Simulation summary

1. A15 iron: DFT (r2SCAN) iron 3d occupation number per atom 6.8, centroid of the occupied Fe 3d PDOS (E_F = 0) -2.44 eV
2. Yb2CoOsO6 in P-1: r2SCAN+U osmium 5d occupation number per atom 5.4, centroid of the occupied Os 5d PDOS (E_F = 0) -5.30 eV, oxygen 2p occupation number per atom 5.0, centroid of the occupied O 2p PDOS (E_F = 0) -4.98 eV
3. Ti4CrGa3 in I4/mmm: DFT (r2SCAN) titanium 3d occupation number per atom 2.9, centroid of the occupied Ti 3d PDOS (E_F = 0) -1.98 eV, chromium 3d occupation number per atom 5.2, centroid of the occupied Cr 3d PDOS (E_F = 0) -1.68 eV, gallium 4s occupation number per atom 1.1, centroid of the occupied Ga 4s PDOS (E_F = 0) -7.45 eV
4. CaLaRu2Si4 in Pm: DFT (r2SCAN) silicon 3p occupation number per atom 2.9, centroid of the occupied Si 3p PDOS (E_F = 0) -3.40 eV
5. rhombohedral Ba3Al3As5 in R-3c, No. 167: r2SCAN+rVV10 barium 5p occupation number per atom 6.0, centre of gravity of the occupied Ba 5p states with respect to the top of the valence band -13.39 eV, aluminum 3p occupation number per atom 1.9, arsenic 4s occupation number per atom 1.6, centre of gravity of the occupied As 4s states with respect to the top of the valence band -10.09 eV, arsenic 4p occupation number per atom 4.3
6. orthorhombic Ag2H2P2O7 in Fddd, No. 70: DFT (r2SCAN) oxygen 2p occupation number per atom 5.0, centre of gravity of the occupied O 2p states with respect to the top of the valence band -4.32 eV
7. monoclinic aluminum niobate: DFT (r2SCAN) aluminum 3p occupation number per atom 0.6, centre of gravity of the occupied Al 3p states with respect to the top of the valence band -3.81 eV, niobium 4d occupation number per atom 2.5, centre of gravity of the occupied Nb 4d states with respect to the top of the valence band -3.83 eV, oxygen 2p occupation number per atom 4.9, centre of gravity of the occupied O 2p states with respect to the top of the valence band -2.56 eV
8. MoRhSi in Pnma: DFT (r2SCAN) molybdenum 4d occupation number per atom 5.3, centroid of the occupied Mo 4d PDOS (E_F = 0) -2.71 eV, rhodium 4d occupation number per atom 8.3, centroid of the occupied Rh 4d PDOS (E_F = 0) -3.70 eV, silicon 3p occupation number per atom 2.8, centroid of the occupied Si 3p PDOS (E_F = 0) -4.46 eV
9. rhombohedral LaYSeS in R3m, No. 160: DFT (r2SCAN) sulfur 3p occupation number per atom 4.5, centroid of the occupied S 3p PDOS (E_F = 0) -5.23 eV
10. monoclinic InAlCrF6 in C2, No. 5: r2SCAN+U chromium 3d occupation number per atom 4.3, centre of gravity of the occupied Cr 3d states with respect to the top of the valence band -1.62 eV, fluorine 2p occupation number per atom 5.7, centre of gravity of the occupied F 2p states with respect to the top of the valence band -6.13 eV
11. cubic Rb2KIrO6 in Fm-3m, No. 225: DFT (r2SCAN) rubidium 4p occupation number per atom 6.0, centre of gravity of the occupied Rb 4p states with respect to the top of the valence band -9.11 eV, potassium 3p occupation number per atom 5.9, centre of gravity of the occupied K 3p states with respect to the top of the valence band -11.08 eV, iridium 5d occupation number per atom 5.4, centre of gravity of the occupied Ir 5d states with respect to the top of the valence band -6.18 eV
12. tetragonal HfZr2Ru5Si2 in P4/mbm, No. 127: DFT (r2SCAN) hafnium 5d occupation number per atom 2.8, centroid of the occupied Hf 5d PDOS (E_F = 0) -2.63 eV, zirconium 4d occupation number per atom 2.8, centroid of the occupied Zr 4d PDOS (E_F = 0) -2.62 eV, ruthenium 4d occupation number per atom 7.4, centroid of the occupied Ru 4d PDOS (E_F = 0) -2.78 eV